DFT results

monoclinic ZrO2, Cu incorporated on the Zr sublattice, charge 0, spin 1/2, about C1 symmetry, nucleus: Zr with 7 O at 2.05 to 2.28 Å, 2.11 Å from the atom with the most spin by PBEsol on HSE06 geometries (remark: hardly checked against measurements for such a metal; the isotropic part is numerically unsure by about 3 MHz; the isotropic part lacks core polarization) → isotropic ⁹¹Zr hyperfine coupling a 8.41 MHz
amorphous Ga-Zn oxide (Ga:Zn = 1:5), Ga atom (bonded to 4 O; 3.47 Å from the defect) at interstitial H (charge -1; as H on metal; nearest metals Zn at 1.6 Å, Zn at 1.7 Å, Zn at 3.2 Å, Zn at 3.2 Å and Zn at 3.2 Å) by DFT-r2SCAN (remark: such values missed their lab check; a learned potential made the glass; usually not the lowest form at this charge) → quadrupole coupling C_Q of ⁷¹Ga 26.2 MHz, field-gradient asymmetry η 0.39
gaseous ZrH2F, name: fluorodihydridozirconium by r2SCAN-D4//ωB97X-D3(BJ) (remark: not checked against measurements) → vertical ionization energy 7.84 eV, adiabatic ionization energy 7.54 eV, vertical electron affinity 0.71 eV
diamond-cubic Ge, B at an interstitial site by DFT-HSE06 (remark: an unsure finite-size correction; a lower state may be missing; the guest may have taken a host atom's site; spin-orbit coupling matters here, and is left out; this method missed its lab check) → transition level above valence band (+1/-1) 0.51 eV, transition level below conduction band (+1/-1) 0.25 eV
amorphous In-Ga oxide (In:Ga = 1:1), O atom (bonded to 2 In and 2 Ga; 3.08 Å from the defect) at an O vacancy (charge +2; the missing O was bonded to 2 In and 1 Ga; nearest metals Ga at 2.5 Å, In at 2.5 Å, In at 2.6 Å, Ga at 2.7 Å and In at 3.4 Å) by LAK on r2SCAN geometries (remark: such values missed their lab check; a learned potential made the glass; the sign means little, as η is near 1) → quadrupole coupling C_Q of ¹⁷O 2.75 MHz
aluminum-doped TiO2 anatase (2 Al in place of titanium and 1 vacant oxygen site in 8 formula units), lowest arrangement found, (101) film at +2% biaxial strain, space group P-1 by HSE06 on r2SCAN+rVV10 geometries (remark: not checked against measurements; for one orientation of the dopants) → calculated band gap 4.4 eV
the reaction HF* → F* + H* on Si-terminated NbSi2(10-12) by r2SCAN+rVV10//rev-vdW-DF2 (remark: not checked against measurements) → reaction energy (each species adsorbed separately) -1.71 eV
InGaZnO4 quenched into the amorphous state at 3 K ps⁻¹, O atom (neighbours Ga at 1.86 Å (which has 3 O), Zn at 1.93 Å (4 O), In at 2.15 Å (5 O); 2.1 Å from the defect) at an O vacancy (charge 0; the missing O was bonded to 3 Ga; nearest metals Ga at 1.7 Å, Ga at 1.9 Å, Ga at 2.4 Å, Ga at 2.8 Å and Zn at 3.3 Å), spectral broadening 1 eV, measured ZnO peak used as the energy calibration standard by LAK with a full core hole on r2SCAN geometries (remark: not checked against measurements; a learned potential made the glass) → peak cross-section of the O K-edge absorption (1st of 3 peaks) 0.71 Mb, peak cross-section of the O K-edge absorption (2nd of 3 peaks) 0.80 Mb, peak cross-section of the O K-edge absorption (3rd of 3 peaks) 0.36 Mb
the gas-phase dissociative electron attachment e⁻ + PCl2(NHMe) → PCl2 + NHMe⁻ by ωB97M-V//ωB97X-D3(BJ) (remark: not checked against measurements) → thermochemical threshold energy at 0 K 2.97 eV
cubic CaF2, Li diffusing interstitially, path: the lowest for long-range travel, charge +1 by DFT-HSE06 (remark: not checked against measurements) → migration barrier 1.07 eV, migration volume (positive if pressure raises the barrier) 8.0 Å³, slope of the migration barrier with tensile biaxial strain in the (001) plane (minimum over orientations) -64 meV/%, slope of the migration barrier with tensile biaxial strain in the (001) plane (maximum over orientations) -61 meV/%, slope of the migration barrier with tensile strain under uniaxial stress along [110] (minimum over orientations) -60 meV/%, slope of the migration barrier with tensile strain under uniaxial stress along [110] (maximum over orientations) 29 meV/%
amorphous Si3N4 with 4.3 NH2 and 4.3 NH per nm², tricarbonyl(2,3-dimethylbutadiene)ruthenium adsorbed on a full inhibitor layer of acetic acid (bound by AcOH + NH2* → C2H3O2* + NH3; 4.3 per nm²), 1.16 nm² cell by HSE06-D3(BJ)//r2SCAN+rVV10 (remark: not checked against measurements; one patch of a glass that a learned potential made; the slab has a lower form) → molecular adsorption energy (negative if bound) -0.71 eV
gas-phase dissociative electron attachment e⁻ + GeH3(OMe) → GeH3 + OCH3⁻ by ωB97M-V//ωB97X-D3(BJ) (remark: not checked against measurements) → thermochemical threshold energy at 0 K 2.17 eV